Computed values

Crystal	Symmetry	System	Method	Remark	Result	measured
MgCu2Si	P63/mmc	-	MACE-MPA-0 (machine-learned potential)	-	shear modulus (Hill average) 16.02 GPa; Young's modulus (Hill average) 45.41 GPa; elastic constant C11 127.3 GPa; elastic constant C12 75.55 GPa; elastic constant C13 38.79 GPa; elastic constant C33 283.0 GPa	-
CdCl2	-	sheet, two layers, turned 180°, Cl over Cl	HSE06@PBE	-	calculated band gap 5.15 eV	-
hexagonal WTaN2	P-6m2	-	rSCAN	-	density of states within about 0.4 eV of the Fermi level 0.392 states/eV per atom	-
orthorhombic HfSiO4	Cmmm	-	PBEsol	-	calculated band gap 1.80 eV	HfSiO4 (amorphous): band gap 6.0 eV
orthorhombic ZnHgSeTe	Pmm2	-	PET-OMat-S+D3(BJ) (machine-learned potential)	-	formation energy -0.29 eV per atom	-
monoclinic Sn3HfSe4S4	Pm	4 + 4 superlattice	PBE+D3(BJ)	-	mean distance from S to its 3 nearest neighbours 2.591 Å; mean distance from Se to its 3 nearest neighbours 2.707 Å	-
orthorhombic In6PNAs4	Pmm2	1 + 1 superlattice	PBE+D3	doubtful	elastic Debye temperature 251.1 K	-
tetragonal Sn2TeSe	P4/mmm	-	PBE	-	volume 30.3 Å³ per atom	-